Simulation summary

amorphous SiO$_{2}$ surface with Si-CH$_{3}$ species at an areal density of 4.1 nm⁻², O atom (in O2; bonded to O, and to C of the surface) of reacted O2 (turned into CH3O2 (with CH3 from the slab, on Si)), at a coverage of 0.69/nm² / r2SCAN ΔSCF on r2SCAN+rVV10 geometries (remark: not checked against measurements; one small patch, and a learned potential made the glass; other products may be lower; less sure, as electrons probably drifted into a level that the hole pulls down) / O 1s core-level shift with respect to O bound to 2 H atoms in gaseous H$_{2}$O: -0.66 eV / screening term in ΔE$_{B}$(O 1s) relative to O bound to 2 H in H$_{2}$O(g): -2.66 eV